DFT results

crystal	symmetry	case	method	elastic strain energy [meV atom⁻¹]	average in-plane stress (σxx + σyy)/2 (tensile > 0) [GPa]
NbHfO4	P-4m2, No. 115	under biaxial strain of -2% in the (001) plane	PET-MAD-S 1.6 (machine-learned potential)	16.09	-12.29
GaBP2	P-4m2	-3% biaxial strain in the (001) plane, other dimensions held	GGA-PBE	25.38	-8.693